Simulation summary

Q: What does rev-vdW-DF2 give for WMo3Te8 (space group Pmm2) (-1% [100] uniaxial strain)?
A: The atomic volume is 25 Å³/atom.

Task: estimate the r²SCAN result for Ca3VCAs2 (space group P-6m2).
Answer: DOS within ~0.2 eV of EF 0.506 states/eV per atom, spin polarization P close to the Fermi level 22.26 % and maximum spin magnetic moment on a single atom 1.818 μ_B

Task: estimate the GGA-PBE result for Al4PSb3 (space group Pmm2) (+2% biaxial strain in the (001) plane).
Answer: atomic volume 28 Å³/atom

Task: estimate the PET-OMat-S (machine-learned potential) result for Nb4AsP3 (space group C2) (biaxially strained by +1.6% in the (001) plane).
Answer: energy difference ΔE with respect to the unstrained lattice 10.02 meV per atom and average of the two in-plane principal stresses (tension taken as positive) 5.827 GPa

Q: What does GGA-PBEsol give for Ge3Hf3N8 (space group Cc) (remark: doubtful: it includes the strain energy of another functional's geometry)?
A: The heat of formation is -0.9 eV/atom.

Task: estimate the GFN1-xTB (tight binding) result for WMoS4 (space group P-6m2) (at 4 GPa).
Answer: atomic volume 16 Å³/atom

Task: estimate the r²SCAN+rVV10 result for TaNbP2 (space group P-6m2) (under 4 GPa) (remark: without LO-TO splitting).
Answer: highest Γ-point phonon frequency 414 cm^-1

Q: What does vdW-DF-C09 give for NiAsSe (space group Immm) (on the lattice of NiAsTe)?
A: The DOS within ~0.2 eV of EF is 0.792 states/eV per atom.

Task: estimate the PW91 result for Ta2Ga3 (space group P4/m).
Answer: DOS within ~0.2 eV of EF 0.472 states/eV per atom

Q: What does DFT-LDA give for RbFeMo2O8 (space group P-3m1) (+1.5% [1-100] uniaxial strain)?
A: The ⟨ε⊥⟩ is -0.554 %.

Task: estimate the GGA-PBEsol result for InBSbAs (space group Pmm2).
Answer: total density of states (TDOS) at EF 0.490 states/eV per atom and ⟨vF⟩ 6.126 10⁵ m/s

Task: estimate the SevenNet-0 (machine-learned potential) result for K2AgF3 (space group P-3m1) (remark: without LO-TO splitting).
Answer: highest Γ-point phonon frequency 248 cm^-1

Q: What does GGA-PBE give for Co3Sn2S2 (space group R-3m) (magnetic moments reversed on every other (0001) plane) (remark: doubtful: it includes the strain energy of another functional's geometry)?
A: The total energy with respect to the ferromagnetically initialised solution is 15.57 meV per Co atom.

Q: What does revPBE+D3(BJ) give for Ga2AlBAs4 (space group Pm) (-1.5% uniaxial strain along [100])?
A: The orientationally averaged effective hole mass (harmonic average) is 0.130 m0.

Task: estimate the GGA-PBEsol result for NiAuAg2In2 (space group P3m1).
Answer: mass density 11.40 g/cc, ⟨dNN⟩ 2.706 Å, unit-cell edge length a 4.555 Å, lattice parameter c 5.683 Å and mean distance d_avg of the 14 nearest atoms from the Ag site 3.001 Å

Q: What does MACE-MPA-0 (machine-learned potential) give for Sc2S2Se (space group I-4m2) (at 6 GPa)?
A: The atomic volume is 22 Å³/atom.

Task: estimate the GGA-PBEsol result for monoclinic Cu2GeS3.
Answer: atomic volume 18 Å³/atom

Q: What does GGA-PBE give for a sheet of Pt3S3Te2Se (+2% biaxial strain in its plane)?
A: The energy difference ΔE with respect to the unstrained lattice is 7.999 meV per atom and the mean normal membrane stress (tension positive) is 1.648 N/m.

Task: estimate the PW91 result for Ir3Pb2Se2 (space group R-3m).
Answer: DOS within ~0.2 eV of EF 0.313 states/eV per atom

Q: What does GGA-PBEsol give for Mg2SnSiN4 (space group I-4) (at 4 GPa)?
A: The ΔV/V0 is -2.457 %.

Q: What does GGA-PBEsol give for Hf3ZrO8 (space group Amm2)?
A: The electron band mass is 0.85 m0.

Task: estimate the r²SCAN result for CdZnSn2O6 (space group R3) (-1.5% [11-20] uniaxial strain).
Answer: lattice parameter c 14.53 Å, mass density 6.966 g/cc, ⟨dNN⟩ 2.057 Å, shortest Sn–X distance (X in the first shell) 2.028 Å, maximum distance from Sn to its first-shell neighbors 2.142 Å and ⟨ε⊥⟩ 0.579 %

Q: What does GGA-PBEsol give for KSrHfBiO6 (space group F-43m)?
A: The computed min. direct gap is 1.243 eV.

Task: estimate the r²SCAN result for PbOsPAs (space group P3m1).
Answer: DOS within ~0.2 eV of EF 0.629 states/eV per atom and ⟨vF⟩ 4.580 10⁵ m/s

Task: estimate the PBEsol+U result for Pb2ZrTiO6 (space group P4mm).
Answer: atomic volume 14 Å³/atom

Q: What does LAK give for zinc blende SiGe?
A: The computed electronic band gap is 1.2 eV.
In experiments on Si0.5Ge0.5 (alloy, amorphous), the optical gap is 1.43 eV (film, hydrogenated a-Si,Ge:H, about 50 at.% Ge, magnetron sputtered, Tauc plot).

Q: What does EAM (force field) give for CuMg (space group Pm-3m) (+2.25% shear strain between [001] and [110]) (remark: without LO-TO splitting)?
A: The highest Γ-point phonon frequency is 274 cm^-1.

Task: estimate the GGA-PBE result for Sr2YTaO6 (space group Amm2) (in the Sr2ScTaO6 lattice) (remark: doubtful).
Answer: orientationally averaged effective hole mass (harmonic average) 0.718 m0

Task: estimate the MACE-MPA-0 (machine-learned potential) result for CoPdNi2Si8 (space group Cm) (biaxially strained by -1.6% in the (001) plane).
Answer: atomic volume 14 Å³/atom

Task: estimate the SevenNet-0 (machine-learned potential) result for IrIn6Ge2O8 (space group Fm-3m).
Answer: heat of formation -1.3 eV/atom

Task: estimate the revTPSS result for rock salt RbBr (space group Fm-3m) (under 4 GPa).
Answer: electron band mass 0.36 m0

Task: estimate the GGA-PBEsol result for Mn2NiLiSb2 (space group R3m).
Answer: mass density 6.698 g/cc, ⟨dNN⟩ 2.531 Å, unit-cell edge length a 4.186 Å, lattice parameter c 20.54 Å and mean distance d_avg of the 8 nearest atoms from the Li site 2.590 Å